{"compound": "cyclo[CCHCHCH(O)CHCH]* + * → cyclo[CCCHCH(O)CHCH]* + H* over Ru(10-15)", "method": "harmonic transition-state theory on rev-vdW-DF2", "remark": "this method missed its lab check on barriers", "log10 k_f(200 °C) in s⁻¹": 7.1, "log10 k_f(300 °C) in s⁻¹": 8.2, "log10 k_f(400 °C) in s⁻¹": 9.0, "base-10 logarithm of the per-site reverse rate constant in s⁻¹ at 300 °C and unit coverages": 6.1}